First-principles data

| formula | symmetry | method | electrons per atom (filled shells, Rb 4p) | band centre from the valence band top (filled shells, Rb 4p) [eV] | electrons per atom (filled shells, As 4s) | band centre from the valence band top (filled shells, As 4s) [eV] | electrons per atom (filled shells, As 4p) | band centre from the valence band top (filled shells, As 4p) [eV] |
|---|---|---|---|---|---|---|---|---|
| monoclinic NaRbAs₂O₆ | C2/c | r2SCAN meta-GGA | 6.0 | -7.75 | 0.5 | -8.24 | 1.3 | -4.38 |